Computed values

Q: What does r2SCAN meta-GGA give for Sr₃ZnIn (Cmcm, #63)?
A: The resistivity at 300 K of a square wire 8 nm wide in r2SCAN, with any correction for spin-orbit coupling is 80.4 μΩ cm, the Drude lifetime of the electrons at 300 K in r2SCAN, with any correction for spin-orbit coupling is 11.8 fs, the phonon-limited resistivity at 77 K by Ziman's formula in r2SCAN, with any correction for spin-orbit coupling is 15.96 μΩ cm, the plasma energy in r2SCAN, with any correction for spin-orbit coupling is 2.42 eV, the rise of the phonon-limited resistivity with temperature at 300 K in r2SCAN, with any correction for spin-orbit coupling is 0.340 % per K and the ratio of the highest to the lowest resistivity by direction in r2SCAN, with any correction for spin-orbit coupling is 1.28.

Q: What does r2SCAN, Reuss's bound at 300 K give for CuInSnSe₄ (I-4, #82)?
A: The Reuss bulk modulus at 300 K by r2SCAN is 31.6 GPa.